Simulation summary

PBEsol run on IrRhAl₂ [Fm3̄m] finished: density of states N(E) averaged over approximately EF ± 0.2 eV = 0.331 states/eV per atom, ⟨vF⟩ = 4.439 10⁵ m/s
r²SCAN+SOC run on Ag₈As [I4/mmm], point defect Pd_Ag (next to 10 Ag and 2 As), 1/24 substitution finished: density of states N(E) averaged over approximately EF ± 0.4 eV = 0.295 states/eV per atom
PBEsol run on Sc₅PtIn₄ (110) surface [P4/mmm], 9.2 Å thin film finished: WF = 3.8 eV
BEEF-vdW run on VFePt₂ (100) surface [Pmmn], 8.6 Å thin film (remark: doubtful: it includes the strain energy of another functional's geometry) finished: γ_surf = 1.9 J/m^2
OFR2 run on MgZn₃SeTe₃ [R3m], point defect Se_Te⁰ (site 3 of 3), cell size N_atoms = 32 finished: calculated largest gap near EF = 1.332 eV, calculated energy gap between occupied and unoccupied states = 1.332 eV
PBEsol run on CrAl, (110) film, about 11 Å thick, with In for the outermost Al (remark: doubtful) finished: WF = 4.4 eV
r²SCAN run on FePd3Au [C2/c], neutral Fe vacancy, 30-atom cell, from the pure elements finished: E_form = 1.4 eV
r²SCAN run on ScAl₂ (101̄0) surface [P6₃/mmc], 9.2 Å thin film finished: γ_surf = 1.4 J/m^2
r²SCAN50 run on Mo4S5Te3 [Pm], neutral Mo-on-Te antisite (site 1 of 3), 24-atom cell (remark: doubtful: the cells may be in different spin or electronic states, so their differences needn't come from the stated change) finished: calculated largest gap near EF = 2.490 eV, calculated energy gap between occupied and unoccupied states = 2.490 eV, maximum spin magnetic moment on a single atom = 2.762 μB
r²SCAN run on Mo3RuCo2Si3 [P3m1], Ni substituting for Si (next to 3 Co, 3 Mo, 1 Ru and 3 Si), 1 in 12 finished: a = 3.939 Å, lattice parameter c = 9.895 Å, ⟨dNN⟩ (dopant site, 10-fold coordination) = 2.624 Å, change in average atomic volume = -0.311 %
r²SCAN run on Nb₅Ga₃ (101) surface [I4/mcm], 4.5 Å thin film finished: average nearest-neighbor distance = 2.622 Å, height difference between the highest and lowest nuclei in the film = 2.754 Å, shortest nearest-neighbor distance = 2.437 Å
r²SCAN run on ScZrN₂ (112̄0) surface [R3̄m], 11.2 Å thin film finished: average nearest-neighbor distance = 2.183 Å, height difference between the highest and lowest nuclei in the film = 9.406 Å, shortest nearest-neighbor distance = 2.122 Å
HSE12 run on Sr₂SbBr (112̄0) surface [R3̄m], 4.7 Å thin film finished: ionization energy = 4.2 eV
BLYP run on Ga8As5Sb3 [Pmm2], neutral As vacancy (site 3 of 4), 32-atom cell finished: calculated energy gap between occupied and unoccupied states = 0.000 eV
r²SCAN run on SrCo2PAs [I4mm] finished: density of states N(E) averaged over approximately EF ± 0.4 eV = 0.535 states/eV per atom, spin polarisation in the vicinity of the Fermi level = 22.93 %, maximum spin magnetic moment on a single atom = 0.633 μB
PBEsol run on PdNiIn₃ (101̄0) surface [P3̄m1], 11.5 Å thin film finished: density of states N(E) averaged over approximately EF ± 0.2 eV = 0.466 states/eV per atom
PBEsol run on V3CoGaSe8 [R3m], neutral Se vacancy (next to 1 Ga and 3 V), 26-atom cell, from the pure elements finished: E_form = 2.3 eV
HSE06 run on NiCu₂Al₃ [P4/mmm], point defect Li_Cu, 1/8 substitution finished: density of states N(E) averaged over approximately EF ± 0.4 eV = 0.167 states/eV per atom
HSE06 run on In₃Al₂AsSb₄ (100) surface [C2], 5.0 Å thin film finished: ionization energy = 5.0 eV
BEEF-vdW run on Ag₅Se₄ (001) surface [I4/m], 8.6 Å thin film (remark: doubtful) finished: density of states N(E) averaged over approximately EF ± 0.2 eV = 0.386 states/eV per atom
PBEsol run on NdPt [Cmcm], (100) surface, 5.8 Å film finished: calculated bandgap = 0.0 eV
r²SCAN run on Na₃Ba₃As₂Bi (101̄0) surface [P6̄2m], 21.2 Å thin film finished: calculated minimum direct band gap = 0.736 eV
HSE06+D3(BJ) run on CdI2-type titanium ditelluride, point defect Se_Te, 1/18 substitution finished: density of states N(E) averaged over approximately EF ± 0.4 eV = 0.278 states/eV per atom
r²SCAN+rVV10 run on Sc2NO [C2/c] finished: density of states N(E) averaged over approximately EF ± 0.4 eV = 0.257 states/eV per atom